[rev-vdW-DF2//r2SCAN+rVV10] bare Ru(0001), reaction AlMe2(OiPr) → AlMe(OiPr)* + Me* (AlMe2(OiPr) = isopropoxodimethylaluminium) at a full inhibitor layer of (dimethylamino)trimethylsilane (bound by SiMe3(NMe2) → SiC5H14N* + ½ H2; 1.9 per nm²), 1.57 nm² cell (remark: not checked against measurements; the inhibitors move aside, over an unknown barrier; the top may be a constrained point on the way into the layer): transition-state energy (relative to the separated reactants) = 0.31 eV
[r2SCAN+rVV10] amorphous Al2O3 with 7.2 OH/nm², reaction O-H* + GeH4 → O-GeH3* + H2, 1.11 nm² cell (remark: this method missed its lab check on barriers; a higher saddle may lie on the way; a lower path may exist; one patch of a glass that a learned potential made; other bonds change too; the slab has a lower form): transition-state energy (relative to the separated reactants) = 1.24 eV
[rev-vdW-DF2//r2SCAN+rVV10] amorphous SiO2 with 4.1 OH/nm², reaction Ru(chd)(CO)3 → Ru(chd)(CO)2* + CO (Ru(chd)(CO)3 = tricarbonyl(1,3-cyclohexadiene)ruthenium) at a full inhibitor layer of (dimethylamino)trimethylsilane (bound by SiMe3(NMe2) + H* → SiC3H9* + C2H7N; 2.8 per nm²), less one molecule per cell,, 1.45 nm² cell (remark: not checked against measurements; one patch of a glass that a learned potential made; the slab has a lower form): transition-state energy (relative to the separated reactants) = 1.14 eV, activation barrier (from the adsorbed state) = 1.71 eV, shift of the transition-state energy by the inhibitor (inhibited less uninhibited surface, each at its best site) = 0.15 eV
[optB88-vdW//r2SCAN+rVV10] bare W(110) surface, reaction HfCl4 → HfCl3* + Cl* at a full inhibitor layer of benzenethiol (bound by PhSH → C6H5* + S* + ½ H2; 2.0 per nm²), less one molecule per cell,, 1.48 nm² cell (remark: not checked against measurements): transition-state energy (relative to the separated reactants) = -2.16 eV, activation barrier (from the adsorbed state) = 0.22 eV, shift of the transition-state energy by the inhibitor (inhibited less uninhibited surface, each at its best site) = 0.28 eV, reaction energy (from the separated reactants to the adsorbed products) = -2.61 eV
[ωB97M-V//r2SCAN+rVV10 with a CCSD(T) cluster correction] β-Si3N4(0001) with 6.0 OH and 6.0 NH per nm², carrying the product of O-H* + MoO2Br2 → O-MoO2Br* + HBr, reaction MoO2Br* + H2 → MoHO2* + HBr, 1.50 nm² cell (remark: not checked against measurements; the reference surface relaxed to a lower form; the slab has a lower form): transition-state energy (relative to the separated reactants) = 1.41 eV, reaction energy (from the separated reactants to the adsorbed products) = 0.99 eV
[rev-vdW-DF2//r2SCAN+rVV10] amorphous HfO2 with 6.7 OH/nm², reaction [C2H5O]* + HfI4 → I* + [C2H5O]HfI3 at a full inhibitor layer of ethanol (bound by EtOH + OH* → C2H5O* + H2O; 5.9 per nm²), less one molecule per cell,, 1.19 nm² cell (remark: not checked against measurements; a lower path may exist; from a constrained structure, not a true saddle; one patch of a glass that a learned potential made; the top may be a constrained point on the way into the layer): transition-state energy (relative to the separated reactants) = 0.12 eV